{"formula": "ferroelectric orthorhombic ZrO2", "case": "Ar interstitial", "xc": "r²SCAN with HSE06 band edges", "remark": "the carriers may be the host's own; a lower state may be missing", "minimum stable charge state [e]": -2}
{"formula": "Si2ON2", "sg": "Cmc21", "case": "Al on Si's site", "xc": "HSE06", "remark": "a lower state may be missing; a further charge may be stable; not checked against measurements", "minimum stable charge state [e]": -1}